DFT results

Compound, Symmetry, Method, Remark, E_f [eV per atom]
HfPdNiAl, P-6m2, DFT (LDA), doubtful: it includes the strain energy of another functional's geometry, -0.74
BaPd2Ga, R-3m, DFT (PBEsol), -, -0.67
TaPd2, Immm, r2SCAN-L, doubtful: it includes the strain energy of another functional's geometry, -0.40
Sc4Te3SeCl4, Fmm2, r2SCAN+D3(BJ), -, -1.94